{"formula": "wurtzite BeO", "sg": "P6₃mc, #186", "case": "complex of a Be vacancy and an O vacancy, charge -2, atom: Be with 4 O at 1.54 to 1.71 Å, 2.6 Å from the defect", "xc": "r2SCAN meta-GGA", "remark": "leaves out electrons in basins with no nucleus", "Bader charge of Be (ground state) [e]": 1.72, "change in the Bader charge of Be (from the perfect crystal) [e]": 0.00}